Computed values

P-4m2 InGaP2(100) [zincblende (110)] on I-42d CuInS2(101), fit 3 by r2SCAN+rVV10 -> work of interfacial separation 0.840 J/m^2, shortest nearest-neighbour distance across the interface 2.15 Å, interfacial dipole energy -0.531 eV
ZnInAsTe (No. 160) by HISS -> computed Eg (HISS) 1.24 eV, computed HISS minimum direct gap minus fundamental gap 0.00 eV
tetragonal CuGaS2(110)/cubic ScNiSb(110) interface by r2SCAN+rVV10 -> work of interfacial separation 1.37 J/m^2, shortest nearest-neighbour distance across the interface 2.25 Å, interfacial dipole energy 1.10 eV
R-3m KLaTe2(01-12) on Pm-3m BaSnO3(110) by r2SCAN+rVV10 -> work of interfacial separation 1.42 J/m^2, shortest nearest-neighbour distance across the interface 2.24 Å, interfacial dipole energy 1.57 eV
film of Ca5Si3 on Si(111) by r2SCAN with HSE06 band edges -> n-type SBH 0.638 eV, p-type SBH 0.481 eV
hexagonal InGaO3(0001)/hexagonal ZnO(11-20) interface, lattice match 3 by r2SCAN+rVV10 -> work of interfacial separation 1.80 J/m^2, shortest nearest-neighbour distance across the interface 1.90 Å, interfacial dipole energy -0.316 eV
Pd6Au5As (No. 65) by DFT-r2SCAN -> ρ 14.33 g/cm3, ΔE vs. competing phases 5 meV atom⁻¹, E_coh per atom 3.89 eV per atom, Fermi-level density of states 0.35 per eV per atom
In0.5Ga0.5As0.8125P0.1875/In0.75Al0.25As0.3125P0.6875 heterojunction on InP(001) by HSE06 + spin-orbit coupling -> CBO (In0.75Al0.25As0.3125P0.6875 − In0.5Ga0.5As0.8125P0.1875) 0.376 eV, VBO (In0.5Ga0.5As0.8125P0.1875 − In0.75Al0.25As0.3125P0.6875) 0.341 eV, computed Eg(In0.5Ga0.5As0.8125P0.1875) 0.789 eV, computed Eg(In0.75Al0.25As0.3125P0.6875) 1.51 eV
Pmmn CrSBr(001) on C2/m Al2O3(100) by r2SCAN+rVV10 with HSE06 band edges -> VBO (CrSBr − Al2O3) 0.876 eV, CBO (CrSBr − Al2O3) -4.03 eV
Pnma MoO3(100) on P63/mmc YCuO2(10-10) by r2SCAN+rVV10 with HSE06 band edges -> VBO (MoO3 − YCuO2) -2.19 eV, CBO (MoO3 − YCuO2) -2.91 eV
tetragonal FePt(001)/monoclinic Ga2O3(100) interface by r2SCAN+rVV10 -> shortest nearest-neighbour distance across the interface 2.03 Å, interfacial dipole energy 0.620 eV
cubic CoAl(100)/tetragonal BiOI(001) interface by r2SCAN+rVV10 (remark: this method failed a lab check: work of separation) -> work of interfacial separation 1.36 J/m^2